* a single Os adatom on monolayer 1T-HfS2: transition-state theory on r2SCAN+rVV10 (remark: this method missed its lab check on barriers; assumes that the spin changes freely along the path; the prefactor is assumed, and may be tenfold off) hopping rate per path in the easiest direction at 25 °C 0.028 s⁻¹, hopping rate per path in the easiest direction at 100 °C 27 s⁻¹, hopping rate per path in the easiest direction at 250 °C 72000 s⁻¹, hopping rate per path in the easiest direction at 400 °C 6.2e+06 s⁻¹
* single Sb atom adsorbed on clean InAs(110): transition-state theory on PBEsol with r2SCAN+rVV10's prefactor (remark: the same calculation in r2SCAN+rVV10 missed its lab check on barriers; the prefactor is assumed, and may be tenfold off) hopping rate per path in the easiest direction at 25 °C 1.8e+08 s⁻¹, hopping rate per path in the easiest direction at 100 °C 1.2e+09 s⁻¹, hopping rate per path in the easiest direction at 250 °C 1.1e+10 s⁻¹, hopping rate per path in the easiest direction at 400 °C 3.9e+10 s⁻¹
* a single Si adatom on Mg(0001): transition-state theory on r2SCAN+rVV10 (remark: this method missed its lab check on barriers; only a scale, as the barrier is under 3 kT) hopping rate per path in the easiest direction at 250 °C 3.2e+11 s⁻¹, hopping rate per path in the easiest direction at 400 °C 6e+11 s⁻¹
* isolated Ge adatom on Rh(111): transition-state theory on PBEsol (remark: the same calculation in r2SCAN+rVV10 missed its lab check on barriers) hopping rate per path in the easiest direction at 25 °C 6.8e+08 s⁻¹, hopping rate per path in the easiest direction at 100 °C 3.6e+09 s⁻¹, hopping rate per path in the easiest direction at 250 °C 2.4e+10 s⁻¹, hopping rate per path in the easiest direction at 400 °C 6.7e+10 s⁻¹
* single Al adatom on monolayer WSe2: transition-state theory on HSE06//r2SCAN+rVV10 with r2SCAN+rVV10's prefactor (remark: the same calculation in r2SCAN+rVV10 missed its lab check on barriers; the program warned about an electronic state) hopping rate per path in the easiest direction at 25 °C 2.2e+10 s⁻¹, hopping rate per path in the easiest direction at 100 °C 6.3e+10 s⁻¹
* a single Pb adatom on TiN(111), with a full layer of O in the places of the next N: transition-state theory on rev-vdW-DF2 with r2SCAN+rVV10's prefactor (remark: the same calculation in r2SCAN+rVV10 missed its lab check on barriers; an idealized termination) hopping rate per path in the easiest direction at 25 °C 4.2e+07 s⁻¹, hopping rate per path in the easiest direction at 100 °C 3.5e+08 s⁻¹, hopping rate per path in the easiest direction at 250 °C 3.9e+09 s⁻¹, hopping rate per path in the easiest direction at 400 °C 1.5e+10 s⁻¹
* isolated Fe adatom on W(100): transition-state theory on r2SCAN+rVV10 (remark: this method missed its lab check on barriers; the slab's magnetism may be an artefact) hopping rate per path in the easiest direction at 25 °C 4.2e-08 s⁻¹, hopping rate per path in the easiest direction at 100 °C 0.00045 s⁻¹, hopping rate per path in the easiest direction at 250 °C 18 s⁻¹, hopping rate per path in the easiest direction at 400 °C 6200 s⁻¹
* a single Ir adatom on Pd(111): transition-state theory on r2SCAN+rVV10 with PBEsol's prefactor (remark: this method missed its lab check on barriers; the slab's magnetism may be an artefact) hopping rate per path in the easiest direction at 25 °C 2.1e+10 s⁻¹, hopping rate per path in the easiest direction at 100 °C 5.3e+10 s⁻¹
* one Ir adatom on strained Au(111) (εxx = εyy = +3%): transition-state theory on RPBE with r2SCAN+rVV10's prefactor (remark: not checked against measurements; the adatom is metastable, as it's lower once it enters or rearranges the surface; functionals disagree on its spin) hopping rate per path in the easiest direction at 25 °C 6.9e+09 s⁻¹, hopping rate per path in the easiest direction at 100 °C 2.3e+10 s⁻¹, hopping rate per path in the easiest direction at 250 °C 9.4e+10 s⁻¹
* a single Pb adatom on Ni(111): transition-state theory on RPBE (remark: the same calculation in r2SCAN+rVV10 missed its lab check on barriers; only a scale, as the barrier is under 3 kT) hopping rate per path in the easiest direction at 25 °C 1.5e+11 s⁻¹, hopping rate per path in the easiest direction at 100 °C 2e+11 s⁻¹, hopping rate per path in the easiest direction at 250 °C 2.8e+11 s⁻¹, hopping rate per path in the easiest direction at 400 °C 3.5e+11 s⁻¹
* a single Ni adatom on Ta(110) under 3% of biaxial compression: transition-state theory on RPBE with r2SCAN+rVV10's prefactor (remark: not checked against measurements) hopping rate per path in the easiest direction at 25 °C 61000 s⁻¹, hopping rate per path in the easiest direction at 100 °C 1.9e+06 s⁻¹, hopping rate per path in the easiest direction at 250 °C 1e+08 s⁻¹, hopping rate per path in the easiest direction at 400 °C 9e+08 s⁻¹
* single F atom adsorbed on clean NiAl(110): transition-state theory on RPBE with r2SCAN+rVV10's prefactor (remark: the same calculation in r2SCAN+rVV10 missed its lab check on barriers) hopping rate per path in the easiest direction at 25 °C 3.1e+09 s⁻¹, hopping rate per path in the easiest direction at 100 °C 1.2e+10 s⁻¹, hopping rate per path in the easiest direction at 250 °C 5.4e+10 s⁻¹
* a single Cl adatom on monolayer MoSe2: transition-state theory on rev-vdW-DF2 with r2SCAN+rVV10's prefactor (remark: the same calculation in r2SCAN+rVV10 missed its lab check on barriers; only a scale, as the barrier is under 3 kT) hopping rate per path in the easiest direction at 250 °C 5.9e+10 s⁻¹, hopping rate per path in the easiest direction at 400 °C 1.1e+11 s⁻¹
* a single Cr adatom on bare TaC(100): transition-state theory on r2SCAN+rVV10 (remark: this method missed its lab check on barriers) hopping rate per path in the easiest direction at 25 °C 1.1e+07 s⁻¹, hopping rate per path in the easiest direction at 100 °C 1.2e+08 s⁻¹, hopping rate per path in the easiest direction at 250 °C 1.7e+09 s⁻¹, hopping rate per path in the easiest direction at 400 °C 7.3e+09 s⁻¹
* isolated Zn adatom on Ag(111): transition-state theory on r2SCAN+rVV10 (remark: this method missed its lab check on barriers; only a scale, as the barrier is under 3 kT) hopping rate per path in the easiest direction at 25 °C 1.1e+11 s⁻¹, hopping rate per path in the easiest direction at 100 °C 1.9e+11 s⁻¹, hopping rate per path in the easiest direction at 250 °C 3.5e+11 s⁻¹, hopping rate per path in the easiest direction at 400 °C 4.8e+11 s⁻¹
* one Mo adatom on strained Al(111) (εxx = εyy = +1.5%): transition-state theory on r2SCAN+rVV10 (remark: not checked against measurements; functionals disagree on its spin; only a scale, as the barrier is under 3 kT) hopping rate per path in the easiest direction at 250 °C 2.9e+11 s⁻¹, hopping rate per path in the easiest direction at 400 °C 5.1e+11 s⁻¹
* a single Co adatom on Cu(110) under 1.5% of biaxial tension: transition-state theory on RPBE with r2SCAN+rVV10's prefactor (remark: not checked against measurements; the adatom is metastable, as it's lower once it enters or rearranges the surface) hopping rate per path in the easiest direction at 25 °C 1.8e+07 s⁻¹, hopping rate per path in the easiest direction at 100 °C 2e+08 s⁻¹, hopping rate per path in the easiest direction at 250 °C 3e+09 s⁻¹, hopping rate per path in the easiest direction at 400 °C 1.3e+10 s⁻¹
* a single Pt adatom on bare wurtzite ZnO(10-10): transition-state theory on r2SCAN+rVV10 (remark: this method missed its lab check on barriers; the adatom is metastable, as it's lower once it enters or rearranges the surface) hopping rate per path in the easiest direction at 25 °C 1100 s⁻¹, hopping rate per path in the easiest direction at 100 °C 69000 s⁻¹, hopping rate per path in the easiest direction at 250 °C 7.6e+06 s⁻¹, hopping rate per path in the easiest direction at 400 °C 1e+08 s⁻¹
* a single Ta adatom on Ir(111) under 1.5% of biaxial tension: transition-state theory on RPBE with r2SCAN+rVV10's prefactor (remark: not checked against measurements) hopping rate per path in the easiest direction at 25 °C 740 s⁻¹, hopping rate per path in the easiest direction at 100 °C 61000 s⁻¹, hopping rate per path in the easiest direction at 250 °C 9.3e+06 s⁻¹, hopping rate per path in the easiest direction at 400 °C 1.5e+08 s⁻¹
* a single Ni adatom on Nb(110): transition-state theory on r2SCAN+rVV10 (remark: this method missed its lab check on barriers) hopping rate per path in the easiest direction at 25 °C 330000 s⁻¹, hopping rate per path in the easiest direction at 100 °C 7.4e+06 s⁻¹, hopping rate per path in the easiest direction at 250 °C 2.5e+08 s⁻¹, hopping rate per path in the easiest direction at 400 °C 1.8e+09 s⁻¹
* isolated H adatom on Fe(100): transition-state theory on RPBE (remark: the same calculation in r2SCAN+rVV10 missed its lab check on barriers) hopping rate per path in the easiest direction at 25 °C 1.9e+12 s⁻¹
* single Ru adatom on monolayer h-BN under 3% of biaxial tension: transition-state theory on HSE06//r2SCAN+rVV10 with r2SCAN+rVV10's prefactor (remark: the same calculation in r2SCAN+rVV10 missed its lab check on barriers) hopping rate per path in the easiest direction at 25 °C 1.5e+06 s⁻¹, hopping rate per path in the easiest direction at 100 °C 2.8e+07 s⁻¹, hopping rate per path in the easiest direction at 250 °C 7.8e+08 s⁻¹, hopping rate per path in the easiest direction at 400 °C 4.9e+09 s⁻¹
* a single Ag adatom on monolayer 1T-ZrS2: transition-state theory on HSE06//r2SCAN+rVV10 with r2SCAN+rVV10's prefactor (remark: the same calculation in r2SCAN+rVV10 missed its lab check on barriers; the program warned about an electronic state; may depend on the cell and k-mesh; only a scale, as the barrier is under 3 kT) hopping rate per path in the easiest direction at 250 °C 2.1e+11 s⁻¹, hopping rate per path in the easiest direction at 400 °C 3.5e+11 s⁻¹
* a single Pt adatom on Mo(100): transition-state theory on RPBE with PBEsol's prefactor (remark: the same calculation in r2SCAN+rVV10 missed its lab check on barriers) hopping rate per path in the easiest direction at 25 °C 3.9 s⁻¹, hopping rate per path in the easiest direction at 100 °C 910 s⁻¹, hopping rate per path in the easiest direction at 250 °C 440000 s⁻¹, hopping rate per path in the easiest direction at 400 °C 1.4e+07 s⁻¹